crystal & symmetry & system & theory & remark & result \\
\hline
MoBaO$_{3}$ & Pn$\bar{3}$ & - & PBEsol+DMFT at 600 K, paramagnetic & - & mass enhancement by DMFT 1.49; electronic heat capacity coefficient γ by DMFT, per formula unit 15.0 mJ/(mol K²); largest instantaneous local moment along one axis by DMFT 1.65 μB; paramagnet's largest lasting local moment along one axis by DMFT 0.44 μB; paramagnet's gap by DMFT 0.0 eV \\
Nb$_{3}$N$_{2}$ & R$\bar{3}$c & - & r²SCAN+DMFT at 600 K, paramagnetic & - & mass enhancement by DMFT 1.09; electronic heat capacity coefficient γ by DMFT, per formula unit 6.2 mJ/(mol K²); largest instantaneous local moment along one axis by DMFT 1.64 μB; paramagnet's largest lasting local moment along one axis by DMFT 0.05 μB; paramagnet's gap by DMFT 0.0 eV \\
Ni$_{3}$La$_{4}$Ca$_{2}$N$_{6}$ & I4mm & - & PBEsol+DMFT at 600 K with a fixed double counting, paramagnetic & - & mass enhancement by DMFT 1.92; electronic heat capacity coefficient γ by DMFT, per formula unit 46.2 mJ/(mol K²); paramagnet's largest lasting local moment along one axis by DMFT 0.52 μB \\
Ti$_{4}$GeN$_{3}$ & P6$_{3}$/mmc & - & r²SCAN+DMFT at 600 K, paramagnetic & - & mass enhancement by DMFT 1.16; electronic heat capacity coefficient γ by DMFT, per formula unit 10.1 mJ/(mol K²); instantaneous local moment by DMFT 1.52 μB; lasting local moment by DMFT 0.12 μB; paramagnet's gap by DMFT 0.0 eV \\
Ti4SiN3 & P63/mmc & - & PBEsol+DMFT at 600 K, paramagnetic & - & mass enhancement by DMFT 1.20; electronic heat capacity coefficient γ by DMFT, per formula unit 10.4 mJ/(mol K²); largest instantaneous local moment along one axis by DMFT 1.54 μB; paramagnet's largest lasting local moment along one axis by DMFT 0.10 μB; paramagnet's gap by DMFT 0.0 eV \\
Ti$_{6}$ZnN$_{4}$ & Cmcm & - & r²SCAN+DMFT at 600 K, paramagnetic & - & mass enhancement by DMFT 1.18; electronic heat capacity coefficient γ by DMFT, per formula unit 13.9 mJ/(mol K²); instantaneous local moment by DMFT 1.57 μB; lasting local moment by DMFT 0.11 μB; paramagnet's gap by DMFT 0.0 eV \\
Nb$_{5}$N$_{6}$ & P6$_{3}$/mcm & - & PBEsol+DMFT at 600 K, paramagnetic & - & mass enhancement by DMFT 1.10; electronic heat capacity coefficient γ by DMFT, per formula unit 11.8 mJ/(mol K²); largest instantaneous local moment along one axis by DMFT 1.57 μB; paramagnet's largest lasting local moment along one axis by DMFT 0.10 μB; paramagnet's gap by DMFT 0.0 eV \\
Nb$_{6}$BaK$_{5}$O$_{18}$ & P4/mmm & - & r²SCAN+DMFT at 600 K, paramagnetic & - & mass enhancement by DMFT 1.08; electronic heat capacity coefficient γ by DMFT, per formula unit 13.6 mJ/(mol K²); largest instantaneous local moment along one axis by DMFT 1.38 μB; paramagnet's largest lasting local moment along one axis by DMFT 0.09 μB; paramagnet's gap by DMFT 0.0 eV \\
Li2NbO3 & Immm & - & PBEsol+DMFT at 600 K, paramagnetic & - & mass enhancement by DMFT 1.17; electronic heat capacity coefficient γ by DMFT, per formula unit 3.9 mJ/(mol K²); instantaneous local moment by DMFT 1.45 μB; lasting local moment by DMFT 0.11 μB; paramagnet's gap by DMFT 0.0 eV \\
VTi$_{3}$Sr$_{4}$N$_{8}$ & P4mm & double counting: fixed, bands: pbesol, kelvin: 600 & PBEsol+DMFT at 600 K with a fixed double counting, paramagnetic & - & mass enhancement by DMFT 2.26; electronic heat capacity coefficient γ by DMFT, per formula unit 12.0 mJ/(mol K²); paramagnet's largest lasting local moment along one axis by DMFT 0.64 μB; largest instantaneous local moment along one axis by DMFT 1.68 μB \\
K2NiF4-type RuBa$_{2}$O$_{4}$ & I4/mmm & - & PBEsol+DMFT at 600 K, paramagnetic & - & mass enhancement by DMFT 2.72; electronic heat capacity coefficient γ by DMFT, per formula unit 26.8 mJ/(mol K²); largest instantaneous local moment along one axis by DMFT 1.88 μB; paramagnet's largest lasting local moment along one axis by DMFT 1.27 μB; gap of the paramagnet by DMFT 0.0 eV \\
Mo$_{5}$CrTbS$_{8}$ & P1 & double counting: fixed, kelvin: 600 & PBEsol+DMFT at 600 K with a fixed double counting, paramagnetic & 4f moments left out & mass enhancement by DMFT 1.80; electronic heat capacity coefficient γ by DMFT, per formula unit 35.6 mJ/(mol K²); lasting local moment by DMFT 0.90 μB; instantaneous local moment by DMFT 2.03 μB \\
TiVN2 & P63/mmc & - & PBEsol+DMFT at 600 K, paramagnetic & - & mass enhancement by DMFT 1.40; electronic heat capacity coefficient γ by DMFT, per formula unit 13.4 mJ/(mol K²); largest instantaneous local moment along one axis by DMFT 1.75 μB; paramagnet's largest lasting local moment along one axis by DMFT 0.40 μB; paramagnet's gap by DMFT 0.0 eV \\
KSr2RuNb2O9 & P2/m & double counting: following, bands: pbesol, kelvin: 600 & PBEsol+DMFT at 600 K, paramagnetic & with its metals' d counts shifted unequally & mass enhancement by DMFT 1.75; electronic heat capacity coefficient γ by DMFT, per formula unit 12.4 mJ/(mol K²) \\
V7CrGa4N4 & P-3m1 & - & PBEsol+DMFT at 600 K, paramagnetic & - & mass enhancement by DMFT 1.69; electronic heat capacity coefficient γ by DMFT, per formula unit 57.4 mJ/(mol K²); instantaneous local moment by DMFT 2.52 μB; lasting local moment by DMFT 1.56 μB; paramagnet's gap by DMFT 0.0 eV \\
Ru$_{2}$Ca$_{3}$O$_{7}$ & Cmc2$_{1}$ & - & PBEsol+DMFT at 600 K, paramagnetic & - & mass enhancement by DMFT 3.51; electronic heat capacity coefficient γ by DMFT, per formula unit 116.2 mJ/(mol K²); largest instantaneous local moment along one axis by DMFT 1.96 μB; paramagnet's largest lasting local moment along one axis by DMFT 1.46 μB; paramagnet's gap by DMFT 0.0 eV \\
1T-VS$_{2}$ & P$\bar{3}$m1 & - & r²SCAN+DMFT at 600 K, paramagnetic & - & mass enhancement by DMFT 1.42; electronic heat capacity coefficient γ by DMFT, per formula unit 9.7 mJ/(mol K²); largest instantaneous local moment along one axis by DMFT 1.79 μB; paramagnet's largest lasting local moment along one axis by DMFT 0.41 μB; gap of the paramagnet by DMFT 0.0 eV \\
TiZrN$_{2}$ & P4/mmm & - & PBEsol+DMFT at 600 K, paramagnetic & - & mass enhancement by DMFT 1.20; electronic heat capacity coefficient γ by DMFT, per formula unit 4.8 mJ/(mol K²); largest instantaneous local moment along one axis by DMFT 1.45 μB; paramagnet's largest lasting local moment along one axis by DMFT 0.16 μB; paramagnet's gap by DMFT 0.0 eV \\
Nb$_{4}$RuBa$_{3}$LiO$_{15}$ & Cm & - & PBEsol+DMFT at 600 K, paramagnetic & - & mass enhancement by DMFT 2.55; electronic heat capacity coefficient γ by DMFT, per formula unit 23.6 mJ/(mol K²); largest instantaneous local moment along one axis by DMFT 1.49 μB; paramagnet's largest lasting local moment along one axis by DMFT 0.77 μB; paramagnet's gap by DMFT 0.0 eV \\
MnThN3 & Pm-3m & - & PBEsol+DMFT at 600 K, paramagnetic & - & mass enhancement by DMFT 2.97; electronic heat capacity coefficient γ by DMFT, per formula unit 41.4 mJ/(mol K²); instantaneous local moment by DMFT 2.48 μB; lasting local moment by DMFT 1.82 μB; paramagnet's gap by DMFT 0.0 eV \\